DFT results

Q: What does DFT-r2SCAN give for K₅Bi₂F₁₂ (space group #12)?
A: The mean net atomic charge of K from Bader analysis is 0.90 e, the mean net atomic charge of Bi from Bader analysis is 2.38 e and the mean net atomic charge of F from Bader analysis is -0.77 e.